Simulation summary

| formula | system | method | remark | result |
|---|---|---|---|---|
| clean (001) face of TiSi2 in the C54 structure | surface Ti atom (bonded to H and 8 Si, and to C and Co of the adsorbate; level with the adsorbate-free surface's top heavy atom) beside intact adsorbed CoCp2, coverage 0.64 per nm² | RPBE ΔSCF on r²SCAN+rVV10 geometries | its lab check passed, but had no case like this; the thin slab distorts; the surface is metastable, as it has a lower form; partly dissociated, with a bond stretched by over 18%; its calibration, in a metal, may not carry over | core-level Ti 2p3/2 binding energy (from the Fermi level, calibrated to one measured line) 453.91 eV |
| bare TiN(100) surface | surface Ti atom (bonded to 5 N, and to O of the adsorbate; 0.1 Å below the adsorbate-free surface's top heavy atom; one of 4 alike) beside intact adsorbed Hf(OMe)4, coverage 0.86 per nm² | RPBE ΔSCF on r²SCAN+rVV10 geometries | its lab check passed, but had no case like this; its calibration, in a metal, may not carry over | core-level Ti 2p3/2 binding energy (from the Fermi level, calibrated to one measured line) 454.81 eV |
| monoclinic HfO2(001) between TiN(111) electrodes | Ti atom (bonded to 3 O at 2.02 to 2.33 Å and 3 N at 2.07 to 2.10 Å; in the electrode's outer plane) in a stack | r²SCAN ΔSCF | atoms' shifts narrowly missed their lab check; one small model of the interface | core-level Ti 2p3/2 binding energy (from the Fermi level, calibrated to one measured line) 455.04 eV; core-level Ti 2p binding-energy shift (relative to the mean line inside the electrode) -0.17 eV |